BS (P-3m1) by rev-vdW-DF2 => C33 35.75 GPa, C44 6.45 GPa, Poisson's ratio (Voigt–Reuss–Hill average) 0.217
orthorhombic Fe3Re5 (Cmmm), on the lattice of Mn5Fe3 by r²SCAN (remark: doubtful: it relaxed to a cell whose proportions differ from the given one's by over 8%) => density of electronic states g(E) within roughly 0.2 eV on either side of the Fermi level 0.882 states/eV per atom
trigonal Sn4CGe3 (P3m1) by HISS (remark: doubtful) => density of electronic states g(E) within roughly 0.2 eV on either side of the Fermi level 0.079 states/eV per atom
Co2Au2GaSb (P-6m2) by PBEsol => crystal density 12.94 g cm⁻³, average nearest-neighbor distance 2.558 Å, unit-cell edge length a 4.265 Å, cell parameter along the c axis 5.731 Å, mean bond length between the Ga site and its 11 nearest neighbours 2.731 Å
monoclinic Zn4AuCdBa2 (Pm) by r²SCAN => mean bond length between the Ba site and its 17 nearest neighbours 3.554 Å
rhombohedral Sn2GeS6 (R-3) by rev-vdW-DF2 => electron effective mass m* 0.39 m_0
rock salt SrO (Fm-3m), +3% biaxial strain in the (110) plane by HSE06+BSE => lowest direct exciton binding energy 0.441 eV, lowest bright exciton energy 4.397 eV, RI at 589 nm (incl. excitons) 2.075; vs expt.: unstrained SrO (rock-salt, Fm-3m): refractive index = 1.856 (at 656 nm)
Ag3SiTe4 (I-42m) by HSE06 (remark: doubtful: it includes the strain energy of another functional's geometry) => formation energy per atom -0.12 eV atom⁻¹